Simulation summary

## BiSbSe2Te [R3m], ultrathin sheet, thickness of 2 layers
r²SCAN+D3(BJ) results
mean distance to the closest neighbouring atom: 2.898 Å
thickness between the outermost atoms: 17.12 Å
mean interlayer spacing ⟨d⟩: 9.919 Å

## BiSbTe3 [R3m], ultrathin sheet, thickness of 2 layers
r²SCAN+D3(BJ) results
mean distance to the closest neighbouring atom: 3.056 Å
thickness between the outermost atoms: 17.89 Å
mean interlayer spacing ⟨d⟩: 10.44 Å

## thallium arsenic selenide [R3m], (11-20)-oriented surface, d_slab = 14.6 Å
DFT (PBEsol) results
mean distance to the closest neighbouring atom: 2.676 Å
film thickness t from the outermost nuclear positions: 13.53 Å
smallest interatomic separation: 2.378 Å

## hafnium(IV) oxide [Pbca], (001)-oriented surface, d_slab = 5.0 Å
r2SCAN meta-GGA results
mean distance to the closest neighbouring atom: 1.998 Å
film thickness t from the outermost nuclear positions: 4.197 Å
smallest interatomic separation: 1.939 Å